| Crystal | Space group | System | Method | Remark | Work function [eV] |
|---|---|---|---|---|---|
| NiCu₅(1 0 0) surface | C2/m | film 7.5 angstroms in thickness | DFT (PBEsol) | - | 4.5 |
| Mg5Pd4Ni | P4/mmm | (101) surface, 11.8 Å film | DFT (r2SCAN) | doubtful | 3.7 |
| Sc2S3 | - | F substituting for S (3-fold site) in a sheet, 1 in 21 | DFT (r2SCAN) | doubtful | 4.8 |
| Ti₄Mo(1 0 0) surface | I4/m | film 10.7 angstroms in thickness | hybrid DFT (HSE06) | - | 3.8 |
| V₂MoSe₆ | C2/m | two-dimensional crystal, thickness of 2 layers | DFT (LDA) | - | 5.5 |
| TaNbVW | - | (110)-cut slab, approximately 11 Å thick, with Mo on the outermost Nb sites | DFT (r2SCAN) | - | 4.7 |
| MgPt₅Al₂(1 0 0) surface | I4/mmm | film 8.0 angstroms in thickness | DFT (r2SCAN) | - | 4.7 |
| Au₅Cu(1 0 0) surface | Cmmm | film 9.8 angstroms in thickness | DFT (PBEsol) | - | 5.0 |
| NbNi₃ | - | (0001)-cut slab, thickness ≈ 13 Å | DFT (r2SCAN) | - | 4.9 |
| V₄AuAlC₂(11-20) surface | P-6m2 | film 7.2 angstroms in thickness | DFT (PBEsol) | - | 4.0 |
| Ta₂WMo₂S₁₀ | Cm | two-dimensional crystal, 1L | r²SCAN+D3(BJ) | - | 6.0 |
| La₅CoAu₂(0 1 0) surface | Pbam | film 18.6 angstroms in thickness | DFT (PBEsol) | - | 2.8 |
| CaAuGa(1 0 0) surface | Imm2 | film 9.0 angstroms in thickness | rMS-RPBEl | - | 3.4 |
| NbSn₃S₈ | - | two-dimensional crystal | rev-vdW-DF2 | - | 6.1 |
| NbCo₂Cu(1 1 0) surface | Fm-3m | film 6.1 angstroms in thickness | DFT (PBEsol) | - | 4.7 |
| Y₅Sc₄In₄(1 0 1) surface | I4/m | film 4.4 angstroms in thickness | vdW-DF3-opt1 | - | 2.9 |